DFT results

the gas-phase dissociation WO(OMe)2 → W(OMe)2 + O by r2SCAN-D4//ωB97X-D3(BJ) (remark: not checked against measurements; a ground state's spin is unsure) → BDE(0 K) 7.82 eV
the gas-phase dissociative electron attachment e⁻ + CH2ClI → CH2Cl + I⁻ by CCSD(T)//ωB97X-D3(BJ) (remark: not checked against measurements) → thermochemical onset at 0 K -0.88 eV
single Sb atom on freestanding monolayer h-BN with a tetravacancy (one B and its three nearest neighbours missing) by r2SCAN+rVV10 (remark: this method missed its lab check) → binding energy at the global-minimum site with respect to the free atom, positive if bound 1.77 eV, energy at the penetration transition state, referenced to the free atom 0.75 eV, adsorption energy at the most stable site relative to bulk Sb, negative if more stable than the bulk 1.02 eV, saddle-point energy for Sb permeation through the sheet, relative to bulk Sb 3.54 eV, energy change from an adatom on the pristine sheet to the most stable site -1.61 eV, saddle-point energy for permeation through the sheet, relative to an adatom on the pristine sheet 0.91 eV
reaction AlCpCl* → AlCl* + (Cp)* on Al-terminated θ-CuAl2(001) by harmonic transition-state theory on rev-vdW-DF2 (remark: this method missed its lab check on barriers; no saddle was found on the path) → log10 k_fwd (s⁻¹) at 200 °C 10.3, log10 k_fwd (s⁻¹) at 300 °C 10.6, log10 k_fwd (s⁻¹) at 400 °C 10.9, lg(k_rev/s⁻¹) at 300 °C, site-normalised, unit coverages 10.9
a 3-atom Ni cluster on monolayer WS2, lowest form found, unreacted with the surface by rev-vdW-DF2 (remark: the same calculation in r2SCAN+rVV10 missed its lab check; the program warned about an electronic state) → per-atom atomisation energy of the adsorbed cluster into gas-phase atoms, leaving the clean slab 3.27 eV
SiHCl3* → SiHCl2* + Cl* on Co/Si-terminated CoSi2(110) by optB88-vdW//rev-vdW-DF2 (remark: the same calculation in rev-vdW-DF2 missed its lab check; it probably has a faster way to split) → activation energy from the adsorbed reactant 0.46 eV, energy of the activated complex relative to the reactant in the gas phase -0.07 eV
Ir adatom on free-standing monovacancy graphene (one C atom missing), where the atom settles on the sheet by r2SCAN+rVV10 (remark: this method missed its lab check) → absolute out-of-plane displacement from the sheet mid-plane 1.29 angstrom
4H-SiC (space group P63mc), Ge on C's site, 4H polytype, hexagonal (h) C site, charge +2, 2 unpaired electrons by PBEsol (remark: its small supercell probably lowers the symmetry; rough, as its electronic state depends on the k-points; the force constants are rough; sensitive to a small gap between the defect's levels) → radial force constant of the shortest Ge–Si pair 11.7 eV/Å², Ge–Si stretching force constant for the 2nd nearest Si atom 10.5 eV/Å², k_stretch(Ge–Si) for the 3rd nearest Si 11.5 eV/Å², bond-stretching force constant k between Ge and its 4th closest Si atom 8.6 eV/Å²
vapor-phase SiCl(NH2)2 splitting into neutral SiCl(NH2) and NH2 fragments by r2SCAN-D4//ωB97X-D3(BJ) (remark: not checked against measurements) → BDE(0 K) 2.63 eV
the aqueous cleavage of the Si-O bond of Si(CH3)3-OSi(CH3)2(OSi(CH3)3) by OH⁻, 3 further explicit waters, etchant at 1 mol/L, associative path by r2SCAN-D4/SMD//B3LYP-D4 (remark: this method missed its lab check; the change with temperature is unreliable) → base-10 logarithm of the per-bond Eyring rate in s⁻¹ at 80 °C and an etchant concentration of 1 mol L⁻¹ -1.9
a-In–Ga–Zn–O with cation ratio In:Ga:Zn = 1:1:2, In atom (bonded to 5 O and 1 H; to 6 O without the defect; 1.88 Å from the defect) at an O vacancy holding one H (charge -1; as H on metal; the missing O was bonded to 3 In and 1 Zn; nearest metals Zn at 1.9 Å, In at 2.2 Å, In at 2.6 Å, In at 3.1 Å and Zn at 3.7 Å) by LAK on r2SCAN geometries (remark: such values missed their lab check, which had only other elements; a learned potential made the glass; metals trap two of the electrons, and in HSE06 such forms are almost never as stable as charge +1; includes a lasting rearrangement of the glass) → ¹¹⁵In NQCC (C_Q) 200 MHz
α-quartz silica (space group #154), point defect Ir_i, N↑ − N↓ equivalent to 2 μB at q = +1 and 1 μB at q = 0, higher-lying local minimum at q = +1 by DD-r2SCAN (remark: such values missed their lab check) → vertical PL energy, conduction band electron captured by the defect at q = +1 2.50 eV, vertical excitation energy from the defect level to the CBM, initial charge state 0 6.57 eV, photon energy of vertical emission on hole capture at charge 0, if radiative 4.01 eV, vertical excitation energy from the VBM to the defect level, initial charge state +1 8.08 eV